DFT results

- atomic Cl adsorbed on 4H-SiC(0001), with one H on each top Si atom, coverage 1.02 per nm², reacted: HCl (with H from the surface, unbound): r2SCAN+rVV10 net Bader charge on the adsorbate's original atoms -0.36 e, vacuum level shift on adsorption 0.56 eV, magnitude of the adsorbate's Hirshfeld spin moment 0.15 μB